Computed values

Within HSE06@PBE, Ga5AlN6 [P3m1] is found to have a calculated E_gap of 3.5 eV.
Within GGA-PBE, Li2MnV3O8 [R3m] is found to have an E_form of -2.2 eV per atom.
Within GGA-PBEsol, Li2MgPb [Fm-3m] is found to have a bulk modulus K of 33 GPa.
ordered Ga0.5Al0.5Sb [P3m1] was studied in PBEsol+D3, where its Θ_D (elastic) equals 267.3 K.
SrSc2NbO6 [R32] was studied in SevenNet-l3i5 (machine-learned potential), where its E_form equals -2.9 eV per atom.
Within r²SCAN, TaV3O8 [Amm2] (uniaxial [010] strain of -1%) is found to have a calculated E_gap of 0.0 eV.
Within GGA-PBEsol, an isolated sheet of InGaSeTe (+1.2% equibiaxial in-plane strain) is found to have an electron effective mass m* of 0.15 m₀.
Within SevenNet-l3i5 (machine-learned potential), LiInO2 [Cmmm] is found to have a lowest optical phonon frequency at Γ (imaginary shown as negative) of 56.28 cm^-1.
AgLaNCl [R3m] ((0001)-plane biaxial strain: +3%) was studied in r2SCAN+D3(BJ), where its calculated lowest direct band-gap energy E_dir equals 2.712 eV.
WSTe [Pm] (+1% biaxial strain in the (001) plane) was studied in PBE0@PBE, where its calculated E_gap equals 1.5 eV.
ordered In0.75Ga0.25 [Cmmm] was studied in DFT-LDA, where its volume equals 23 A^3/atom.
Within GGA-PBEsol, an isolated sheet of ReMoS4 (with the lattice vectors of ReMoSe4) is found to have a N(E) within ~0.2 eV of E_F of 0.514 states/eV per atom, a spin polarization near the Fermi level of 4.12 % and a highest spin moment of any atom of 0.168 μ_B.
RuWMo2 [Fm-3m] was studied in SevenNet-0 (machine-learned potential) (remark: without LO-TO splitting), where its highest-frequency Γ mode without LO–TO splitting equals 112 cm^-1.
TiCoSi [Pnma] (+2.4% shear, axes [100] and [010]) was studied in PET-OMAD-S (machine-learned potential), where its elastic strain energy equals 2.927 meV/atom and its tangential stress equals 3.080 GPa.
InGa5As6 [P3m1] (-3% uniaxial strain along [0001]) was studied in GFN1-xTB (tight binding), where its lowest optical phonon frequency at Γ (imaginary shown as negative) equals 17.68 cm^-1.
Within HSE, Sc2Si2O7 [P2_1/m] is found to have a calculated E_gap of 6.6 eV.